[r2SCAN+rVV10] ordered KCaSb0.5P0.5 (space group P4mm): average partial charge on potassium by Bader partitioning = 0.76 e, average partial charge on calcium by Bader partitioning = 1.36 e, average partial charge on antimony by Bader partitioning = -2.09 e, average partial charge on phosphorus by Bader partitioning = -2.15 e